Simulation summary

monoclinic NbMoS₂Se₂ [C2/m, #12], 2D sheet, 2 ML by MS1 -> E_vac − E_F 5.88 eV
Sc₃Rh₂, slab model of the (0001) surface, thickness ≈ 11 Å, Zr substituted for the outermost Sc by DFT-r2SCAN -> E_vac − E_F 2.75 eV
monoclinic Hf₃ZrS₇Se [Pm, #6], neutral sulfur vacancy (site 1 of 7), 24-atom supercell, referenced to the pure elements by MS1 (remark: doubtful: it includes the strain energy of another functional's geometry) -> formation energy E_f 4.07 eV
triclinic Ta₂Nb₂AsP₇ [P1, #1] by TM -> calculated E_g 0.00 eV